Calculated properties

Calculations on Os/Cu(111) (single adatom) with DFT (PBEsol) (remark: the same calculation in r2SCAN+rVV10 missed its lab check on barriers) yield an adatom migration barrier for hopping in the most favourable direction of 0.052 eV.